NiPd3 in Pm-3m / r2SCAN (remark: doubtful) / mixing energy relative to Ni and Pd in the Fm-3m structure: 18.24 meV per atom
L10 NiPd / PBEsol (remark: doubtful: the cell and its end members may not have kept one structure) / mixing energy relative to Ni and Pd in the Fm-3m structure: 34.73 meV per atom